Computed values

r²SCAN gives the ScFe$_{2}$SiC(112) surface in No. 63 (slab: large) an energy of hydrogen adsorption with the regularized-restored SCAN (r²SCAN) functional of -0.84 eV.

r2SCAN+rVV10 gives Hf$_{4}$ZrN$_{4}$ in No. 87 an enthalpy of formation of -1.80 eV atom⁻¹.